Simulation summary

HfO2: monoclinic HfO2 with 2 Ti and 2 H added, and 2 Hf removed, structure 920ceb was studied in PBEsol, where its energy from the start equals -0.13 eV. Within r2SCAN, Si: silicon with 2 Cu and 1 H added, and 1 Si removed, in charge state +1, structure 18c901 is found to have an energy from the start of -1.61 eV.